Calculated properties

Compound  Symmetry  System  Theory  Median free path (heat carriers) [nm]  Median speed (heat carriers) [km/s]  Median lifetime (heat carriers) [ps]
rhombohedral BiNi$_{2}$FeO$_{6}$  R3  at 600 K  r2SCAN+U  41  3.1  11
rhombohedral Ba$_{3}$LaIrO$_{6}$  R$\bar{3}$c  at 300 K  r2SCAN meta-GGA  27  2.3  11
post-spinel trimanganese tetroxide  -  at 600 K  r2SCAN+U  4.0  3.0  1.2
cubic InAl$_{3}$As$_{4}$  P$\bar{4}$3m  at 600 K  r2SCAN meta-GGA  120  2.5  46
monoclinic CrPSe$_{2}$S$_{2}$  C2/m  at 300 K  r2SCAN+rVV10  82  2.5  32
monoclinic CsAuPSeS$_{2}$  C2/m  at 600 K  r2SCAN+rVV10  9.1  1.5  5.3
monoclinic Y$_{4}$Ga$_{2}$O$_{9}$  P2$_{1}$/c  at 600 K  r2SCAN meta-GGA  19  3.2  5.9
triclinic V$_{2}$Si$_{2}$O$_{7}$  P$\bar{1}$  at 600 K  r2SCAN+U  9.6  4.0  2.1
orthorhombic gallium orthotantalate  Cmmm  at 600 K  r2SCAN meta-GGA  9.2  3.7  2.3
monoclinic SrCa(O$_{2}$)$_{2}$  C2  at 300 K  r2SCAN meta-GGA  20  3.0  6.3
orthorhombic Zn$_{2}$SnSiN$_{4}$  Pmn2$_{1}$  at 300 K  r2SCAN meta-GGA  380  3.6  82
ZnGeN2  P21/c  at 300 K  r2SCAN meta-GGA  370  3.5  86
triclinic Mg$_{7}$NiSi$_{4}$O$_{16}$  P$\bar{1}$  at 300 K  r2SCAN+U  32  4.5  6.8
hexagonal CeAgGe  P6$_{3}$mc  at 300 K  r2SCAN meta-GGA  33  2.2  13
trigonal Ca$_{2}$Al$_{2}$Se$_{5}$  P$\bar{3}$m1  at 300 K  r2SCAN+rVV10  37  2.1  17
monoclinic Pr(SO$_{4}$)Cl  P2$_{1}$/c  at 300 K  r2SCAN meta-GGA  5.6  2.2  2.4
TiAl3-type TaNi$_{3}$  -  at 300 K  r2SCAN meta-GGA  25  2.6  10
alpha-NbPt$_{3}$  -  at 600 K  r2SCAN meta-GGA  7.8  2.0  3.8
farringtonite-type cobalt orthophosphate  P2$_{1}$/c  at 600 K  r2SCAN+U  7.8  2.8  2.6
monoclinic lithium manganese orthosilicate  Pc  at 600 K  r2SCAN+U  22  3.4  5.7
rhombohedral Mg$_{2}$PSe  R3m  at 300 K  r2SCAN meta-GGA  5.2  2.5  2.6
hexagonal CoAuS$_{2}$  P6$_{3}$/mmc  at 300 K  r2SCAN meta-GGA  89  3.2  24
Ba2CuO6Te  I4/mmm, No. 139  temp. 300 K  r2SCAN meta-GGA  9.3  2.8  4.1
monoclinic ZnCoO$_{3}$  C2/c  at 600 K  r2SCAN+U  47  3.4  12
strontium pyroantimonate weberite  -  at 600 K  r2SCAN meta-GGA  11  3.2  3.5
orthorhombic Mg$_{3}$SeS$_{2}$  Immm  at 600 K  r2SCAN meta-GGA  17  3.7  4.2
monoclinic barium orthothiosilicate  P2$_{1}$/m  at 600 K  r2SCAN+rVV10  11  2.0  4.6
orthorhombic hafnium dioxide  Pmn2$_{1}$  at 300 K  r2SCAN meta-GGA  52  3.3  14
tetragonal NiTaO$_{4}$  I4$_{1}$md  at 300 K  r2SCAN+U  44  2.7  13
rhombohedral Ca$_{3}$Ni$_{3}$PdO$_{8}$  R$\bar{3}$m  at 600 K  r2SCAN+U  23  3.6  6.3
trirutile cobalt(II) tantalate  -  at 300 K  r2SCAN+U  18  2.8  5.8
BaCaAgBi  F-43m  at 300 K  r2SCAN+rVV10  9.0  1.4  6.3